Simulation summary

substitutional Ti on Si sites at the Σ11 (113)[1$\bar{1}$0] symmetric tilt grain boundary of fluorite-type NiSi$_{2}$, substituting for Si in the grain-boundary plane, one solute per 0.72 nm² of GB area by r2SCAN meta-GGA (remark: not checked against measurements) → segregation energy from a substitutional site in bulk NiSi2 (negative if bound) -1.32 eV
Al substituting for Si at the coincidence interface of Si-terminated NiSi2(111) with Si-terminated 3C-SiC(111), substituting on the most open Si site, one solute atom per 1.13 nm², matched at 9:13 surface cells, rotated by 13.9°, SiC strained by 2.9% and 2.9% by r2SCAN meta-GGA (remark: not checked against measurements; an idealized interface, with no sites tried inside the SiC) → segregation energy from a substitutional site in bulk NiSi2 (negative if bound) 1.11 eV